Relaxed structures from a DFT study of Mg on Hf's site near the interface of monoclinic HfO2(001) on amorphous SiO2

They can include metastable forms and reference structures, such as a clean host or a free molecule. Learned potentials proposed many of the starting structures, and made any amorphous part.

A periodic cell (Hf99MgO356Si78), relaxed in HSE06:
534
Lattice="11.5873 11.5557 0 -11.3424 11.5557 0 0 0 26.6217" pbc="T T T"
O 0.511 4.086 0.025
O -0.982 1.799 0.109
O 3.047 8.587 0.138
O -3.458 8.819 0.096
O 7.982 8.846 0.108
O -7.992 11.335 0.068
O 3.465 11.294 0.095
O -0.825 13.351 0.106
O 0.674 15.606 0.055
O 3.019 20.186 0.074
O 1.337 18.272 0.215
O -5.13 15.653 0.316
O 6.275 15.688 0.31
O -1.846 5.24 0.516
O 0.689 9.172 0.456
O 2.929 13.831 0.521
O -1.674 16.835 0.521
O 0.736 20.848 0.519
O 5.613 6.963 0.586
O -3.864 11.829 0.606
O 7.58 11.779 0.634
O -8.591 13.856 0.574
O -5.992 7.027 0.741
Hf -5.76 11.43 0.707
Hf 5.686 11.366 0.703
Hf 3.685 18.323 0.934
Hf -1.41 8.977 0.954
Hf -1.334 20.551 0.991
Hf 0.769 2.186 1.229
Mg 3.796 6.884 1.177
Hf 0.929 13.755 1.227
Hf -3.72 4.459 1.26
Hf -3.552 16.038 1.262
Hf -2.203 12.341 1.42
Hf 9.238 12.315 1.418
Hf 4.85 14.723 1.393
Hf -9.039 10.081 1.539
Hf -6.597 14.817 1.466
Hf 0.08 5.497 1.643
Hf 6.808 7.923 1.615
Hf 2.466 10.047 1.587
Hf 0.273 17.12 1.589
Hf -4.62 7.985 1.665
O -10.14 11.845 1.781
O 1.343 11.834 1.776
O -2.992 14.236 1.839
O 8.434 14.215 1.822
O 3.757 16.448 1.759
O 3.721 4.949 1.873
O -5.564 9.735 1.889
O 5.837 9.688 1.88
O -0.791 7.3 1.978
O -0.684 18.885 2.009
O -1.323 10.665 2.377
O 10.145 10.676 2.404
O -5.845 13.002 2.396
O 5.604 12.992 2.372
O 0.904 3.737 2.543
O -3.709 6.155 2.453
O 1.051 15.307 2.542
O -3.562 17.703 2.487
O -8.158 8.346 2.553
O 3.285 8.36 2.645
O -2.802 8.637 2.705
O 8.655 8.648 2.728
O -0.498 13.276 2.739
O -0.639 1.713 2.751
O 1.601 6.256 2.77
O -7.58 10.956 2.762
O 3.883 10.952 2.789
O -5.01 15.562 2.845
O 6.437 15.56 2.833
O 1.816 17.808 2.826
O -1.151 5.068 3.201
O 1.226 9.705 3.241
O 3.677 14.393 3.229
O -0.994 16.652 3.228
O -3.179 12.095 3.285
O 8.269 12.087 3.293
O -7.794 14.395 3.261
O 1.397 21.277 3.264
O 5.854 7.526 3.447
O -5.555 7.573 3.476
Hf 2.673 4.646 3.644
Hf 0.358 11.531 3.645
Hf -1.967 6.958 3.71
Hf -6.611 9.339 3.737
Hf 4.859 9.313 3.749
Hf -11.111 11.527 3.66
Hf -4.179 13.83 3.702
Hf 7.283 13.827 3.694
Hf 2.758 16.159 3.696
Hf -1.836 18.511 3.708
Hf -7.354 12.596 4.038
Hf 4.11 12.593 4.038
Hf 1.787 7.908 4.122
Hf -2.784 10.281 4.094
Hf 8.681 10.268 4.1
Hf 1.906 19.472 4.128
Hf -0.58 3.305 4.183
Hf -5.139 5.68 4.171
Hf -0.469 14.892 4.158
Hf -5.015 17.239 4.183
O -9.392 12.326 4.415
O 2.074 12.321 4.412
O -2.594 3.014 4.517
O 4.344 5.352 4.538
O -4.793 10.013 4.46
O 6.678 9.99 4.472
O -2.466 14.574 4.522
O 4.458 16.937 4.478
O -0.24 7.541 4.554
O -0.098 19.105 4.57
O -0.912 10.542 5.036
O -5.463 12.856 5.05
O 5.999 12.86 5.041
O 1.316 3.625 5.11
O -3.231 5.923 5.103
O -7.806 8.241 5.15
O 10.561 10.539 5.05
O 1.442 15.182 5.101
O -3.115 17.477 5.126
O 3.663 8.231 5.19
O -0.298 1.455 5.343
O -7.072 10.709 5.34
O 4.396 10.707 5.349
O -0.173 13.009 5.338
O 2.078 6.078 5.388
O -2.503 8.374 5.362
O -4.717 15.314 5.399
O 6.742 15.327 5.386
O 2.205 17.621 5.415
O -2.37 19.927 5.382
O -0.959 4.385 5.945
O 1.372 8.973 5.895
O -3.171 11.288 5.917
O 8.295 11.286 5.928
O -7.727 13.578 5.919
O 3.73 13.592 5.901
O 1.503 20.518 5.916
O -5.493 6.587 6.042
O -0.829 15.929 5.956
O 5.971 6.604 6.051
Hf 1.615 1.735 6.287
Hf -2.972 4.046 6.343
Hf -0.596 8.613 6.331
Hf 6.297 10.947 6.296
Hf -5.17 10.959 6.293
Hf 1.727 13.282 6.283
Hf -0.472 20.165 6.344
Hf 3.941 6.35 6.381
Hf -2.845 15.603 6.35
Hf 4.064 17.908 6.373
Hf -8.347 9.649 6.741
Hf 3.119 9.642 6.745
Hf -1.429 11.967 6.708
Hf 10.035 11.962 6.716
Hf -6.012 14.303 6.73
Hf 5.452 14.299 6.717
Hf 0.791 5.054 6.775
Hf -3.756 7.346 6.788
Hf 0.907 16.613 6.786
Hf -3.628 18.897 6.796
O -9.316 11.437 7.046
O 2.149 11.436 7.042
O -4.738 9.12 7.104
O 6.734 9.12 7.119
O -2.358 13.783 7.142
O 9.109 13.786 7.137
O 4.499 16.083 7.137
O 4.391 4.53 7.168
O -0.137 6.849 7.225
O -0.016 18.402 7.239
O -0.579 10.27 7.636
O -0.454 21.826 7.647
O 1.667 3.349 7.72
O -5.125 12.598 7.667
O 6.34 12.597 7.659
O 1.781 14.902 7.709
O -2.889 5.65 7.759
O -7.455 7.954 7.761
O 4.009 7.952 7.785
O -2.763 17.205 7.769
O -6.67 10.515 7.931
O 4.795 10.509 7.933
O 0.236 12.835 7.947
O 0.118 1.284 7.953
O 2.455 5.91 8.031
O -2.1 8.185 8.027
O -4.306 15.171 8.003
O 7.154 15.172 7.989
O 2.582 17.467 8.036
O -1.975 19.74 8.043
O 2.004 9.288 8.496
O -2.511 11.626 8.514
O 8.957 11.63 8.521
O 4.41 13.982 8.533
O 2.14 20.851 8.504
O -0.301 4.699 8.605
O -7.05 13.984 8.555
O -0.179 16.255 8.615
O -4.792 7.032 8.673
O 6.675 7.027 8.686
Hf -5.791 8.803 8.938
Hf 5.678 8.8 8.946
Hf -10.366 11.108 8.877
Hf 1.096 11.102 8.87
Hf -3.424 13.416 8.907
Hf 8.044 13.422 8.902
Hf 3.333 4.205 8.98
Hf 3.452 15.758 8.967
Hf -1.221 6.504 9.058
Hf -1.106 18.057 9.07
Hf -6.635 12.146 9.293
Hf 4.831 12.146 9.281
Hf 0.17 2.891 9.376
Hf -4.357 5.203 9.427
Hf -2.085 9.822 9.356
Hf 9.382 9.825 9.363
Hf 0.283 14.441 9.369
Hf -4.234 16.754 9.436
Hf 2.497 7.549 9.454
Hf 2.615 19.106 9.451
O -4.072 9.534 9.731
O 7.398 9.53 9.743
O -8.63 11.81 9.676
O 2.835 11.804 9.664
O -1.818 2.435 9.873
O 0.531 7.1 9.919
O -1.7 13.978 9.879
O -6.24 16.447 9.877
O 5.224 16.45 9.853
O 0.653 18.656 9.924
O -0.209 10.129 10.198
O -0.083 21.686 10.204
O 2.028 3.178 10.319
O -4.754 12.396 10.262
O 6.713 12.399 10.252
O 2.143 14.735 10.299
O -2.495 5.37 10.38
O -7.037 7.736 10.386
O 4.432 7.736 10.399
O -2.374 16.912 10.378
O -6.325 10.226 10.514
O 5.144 10.23 10.514
O 0.594 12.542 10.542
O -4.002 14.84 10.539
O 7.467 14.847 10.523
O 0.473 0.991 10.552
O 2.835 5.603 10.636
O 2.96 17.153 10.627
O -1.771 7.91 10.728
O -1.65 19.461 10.743
O 2.113 8.838 11.098
O -2.495 10.954 11.133
O 8.972 10.955 11.138
O -7.02 13.167 11.084
O 4.443 13.179 11.058
O 2.235 20.39 11.103
O -0.091 15.42 11.249
O -0.206 3.878 11.253
O -4.744 6.123 11.507
Hf -9.018 12.769 11.538
Hf 2.446 12.769 11.519
O -4.618 17.683 11.534
Hf -2.242 3.635 11.58
Hf 4.717 5.93 11.629
Hf -4.404 10.466 11.602
Hf 7.063 10.467 11.607
Hf -2.126 15.179 11.585
Hf 4.836 17.482 11.614
Hf 0.109 8.255 11.704
Hf 0.235 19.809 11.709
Hf -0.711 11.539 11.825
Hf 10.756 11.538 11.83
Hf -5.213 13.759 11.802
Hf 6.253 13.761 11.784
Hf -7.615 9.468 11.899
Hf 3.85 9.475 11.896
Hf 1.557 4.597 12.04
Hf 1.673 16.15 12.018
O 3.018 11.147 12.346
Hf -3.065 7.038 12.396
O -3.941 8.769 12.377
O 7.522 8.777 12.398
O -8.449 11.137 12.354
Hf -2.939 18.605 12.419
O -6.333 15.414 12.495
O 5.134 15.424 12.467
O 1.454 6.882 12.572
O 1.581 18.422 12.557
O -0.445 9.844 12.704
O -0.33 21.397 12.709
O -1.711 13.204 12.805
O 9.761 13.215 12.791
O 2.663 14.454 12.835
O 2.545 2.898 12.869
O -4.143 12.232 12.887
O 7.329 12.239 12.873
O -7.468 7.711 12.999
O 4.001 7.726 13.003
O -3.727 14.631 13.05
O 7.737 14.638 13.029
O -2.121 4.957 13.084
O -6.012 10.518 13.086
O 5.45 10.527 13.088
O 0.806 12.22 13.147
O -2.008 16.524 13.067
O -0.997 7.087 13.193
O -10.655 12.208 13.158
O -0.859 18.639 13.193
O 3.284 5.408 13.266
O 3.407 16.944 13.257
Si 4.119 14.685 13.523
Si 2.711 6.899 13.585
O -6.572 13.162 13.633
O 4.899 13.178 13.584
Si 8.373 13.274 13.635
Si -7.339 14.675 13.56
O 0.586 16.335 13.639
Si 2.831 18.433 13.579
O 0.464 4.793 13.658
Si -3.098 13.263 13.654
Si -0.888 5.593 13.942
Si -0.763 17.138 13.922
Si -6.315 11.605 14.246
Si 5.145 11.635 14.228
O 1.599 9.842 14.267
O 1.708 21.364 14.267
O -3.461 6.935 14.367
O -3.277 18.52 14.403
Si -10.649 11.271 14.465
Si 0.81 11.294 14.461
O 4.031 15.105 15.033
O 2.297 7.426 15.06
O -7.542 11.033 15.084
O -0.695 11.024 15.053
O 10.775 11.019 15.062
O 3.912 11.099 15.08
O -7.403 15.149 15.058
O 2.399 18.943 15.055
O -3.16 13.238 15.278
O 8.324 13.261 15.258
O -5.212 11.795 15.4
O 6.25 11.849 15.373
O -1.078 5.395 15.543
Si 1.617 8.821 15.534
O -2.493 9.084 15.538
O -0.97 16.904 15.511
Si 1.71 20.334 15.531
O 8.929 9.147 15.61
O -9.834 11.94 15.717
O 1.609 11.979 15.715
Si -3.292 7.675 15.77
Si -3.109 19.235 15.82
O 0.076 8.669 15.966
Si -1.123 9.773 16.001
O 0.163 20.194 15.957
Si -1 21.339 16.028
Si -4.462 12.935 16.247
Si 7.01 12.982 16.215
Si -8.577 11.092 16.303
Si 2.881 11.157 16.302
O -4.728 7.973 16.431
O 6.133 14.345 16.42
O 6.801 7.805 16.536
O -5.364 14.277 16.467
Si -6.749 15.129 16.521
Si 4.736 15.181 16.465
O -9.026 9.565 16.673
O 2.456 9.624 16.675
O 4.873 16.759 16.764
O 4.791 5.12 16.921
O -2.535 6.853 16.974
Si -1.064 17.388 17.041
O -2.24 18.484 16.99
Si -1.277 5.852 17.078
O -1.282 10.321 17.495
O 10.274 10.34 17.526
O -7.872 14.473 17.467
O 3.659 14.561 17.48
O 0.345 18.034 17.501
O 0.044 6.627 17.594
O 4.523 7.722 17.588
O -7.959 11.833 17.583
O 3.492 11.916 17.575
O -6.9 7.717 17.722
O -4.137 12.334 17.71
O 7.321 12.365 17.674
Si -5.399 8.352 17.834
Si 6.011 8.354 17.811
O 6.265 9.942 17.813
Si 4.12 6.187 17.941
O 2.529 6.029 18.002
O -5.21 9.938 18.01
Si 4.329 17.705 17.966
O -1.476 4.684 18.228
O -1.352 16.237 18.181
O 2.765 17.518 18.242
Si -8.316 13.214 18.355
Si 3.181 13.307 18.351
O 1.454 1.663 18.683
Si 1.151 6.415 18.734
Si 7 11.105 18.667
O 1.603 13.377 18.653
Si -4.439 11.133 18.78
Si 1.307 17.914 18.784
Si -1.405 10.626 19.059
Si 10.029 10.601 19.084
O -4.781 7.686 19.191
O 5.159 17.181 19.246
O 6.432 7.845 19.309
O 8.424 10.68 19.328
O 4.74 5.83 19.388
O -2.991 10.732 19.408
O -0.594 11.979 19.378
O 10.789 11.962 19.485
O 1.349 7.768 19.58
O 1.391 19.307 19.573
Si -0.757 4.406 19.688
O 0.64 5.23 19.706
O -7.423 13.294 19.68
O 4.084 13.35 19.673
Si -0.718 15.966 19.673
O 5.919 11.425 19.819
Si 0.487 13.094 19.795
O 0.671 16.798 19.767
Si 0.349 1.471 19.855
O -0.692 9.445 19.915
O -0.43 2.866 19.992
O -5.461 11.532 19.965
O -0.378 14.43 19.987
O -0.644 20.965 19.959
Si -5.294 6.425 20.057
Si 5.919 6.584 20.179
O -4.052 5.459 20.347
Si 0.766 8.978 20.448
O -9.689 10.134 20.446
O 1.847 10.194 20.396
O -4.17 17.16 20.375
Si 0.811 20.479 20.489
Si 4.946 12.401 20.645
Si -6.585 12.405 20.722
O -1.732 16.422 20.848
O -1.649 4.88 20.956
O 1.31 12.634 21.13
O -10.194 12.56 21.207
O -6.002 6.824 21.469
Si 2.204 11.327 21.514
O -7.709 11.547 21.549
O 3.807 11.617 21.522
O 5.99 13.303 21.467
Si -3.161 16.655 21.526
Si -3.115 5.022 21.583
O 5.271 6.942 21.639
Si -9.311 11.235 21.584
O -5.725 13.413 21.626
O 0.635 8.531 22.006
O 5.376 15.758 21.994
O 0.68 20.003 22.036
O -3.812 15.275 22.125
O -6.398 15.894 22.149
O 7.897 15.157 22.174
Si 6.394 14.559 22.373
Si -5.303 14.718 22.439
Si 5.158 17.262 22.558
O -3.161 6.199 22.719
O -3.073 17.809 22.676
Si 4.921 5.842 22.77
O 1.692 10.737 22.949
O -9.786 10.593 23.016
O 3.663 17.363 23.094
Si 0.817 9.415 23.341
Si 0.86 20.849 23.402
O 3.529 6.098 23.547
O -5.474 5.865 23.851
O -0.63 9.755 23.948
O 6.196 13.993 23.886
O -5.311 17.4 23.926
O -0.589 21.288 23.941
Si -4.082 6.627 23.999
O -5.398 14.258 23.993
Si -3.923 18.188 24.015
O 1.605 4.595 24.267
O -4.345 8.19 24.253
O 7.12 8.184 24.264
O -1.15 12.208 24.322
O 10.29 12.178 24.319
O -0.282 2.902 24.409
O -0.099 14.512 24.423
O 1.857 16.177 24.36
O 1.582 8.584 24.498
O -3.131 10.393 24.494
O 8.279 10.411 24.503
Si 3.359 16.696 24.549
O 3.671 12.96 24.591
O -7.867 13.175 24.636
O 1.469 19.942 24.592
Si 3 5.17 24.748
O -0.853 5.407 24.712
Si -1.598 10.722 24.791
Si 9.815 10.706 24.803
O -0.587 17.037 24.76
Si 4.951 13.955 24.897
O 4.294 15.418 24.905
Si 0.235 4.282 25.038
Si -6.594 14.139 25.036
Si 0.479 15.879 25.07
Si -0.377 1.539 25.223
O 4.052 4.064 25.247
Si -0.219 13.138 25.212
O -3.356 6.054 25.334
Si -4.153 9.422 25.304
Si 7.284 9.415 25.317
O -3.139 17.586 25.29
O -5.471 10.211 25.743
O 5.95 10.194 25.723
O -10.209 12.617 25.707
O 1.281 12.614 25.684
O 3.591 17.737 25.702
Si -1.807 6.158 25.776
Si -1.61 17.754 25.777
O -1.233 7.618 26.024
Si 2.917 12.626 25.989
Si -8.572 12.684 26.02
O -1.148 19.255 26.021
Si 1.636 8.322 26.071
O 2.696 6.057 26.164
Si 1.513 19.754 26.192
O 1.375 6.628 26.291
O -1.412 10.697 26.402
O 9.997 10.727 26.417
O -6.176 13.411 26.426
O 5.344 13.361 26.371
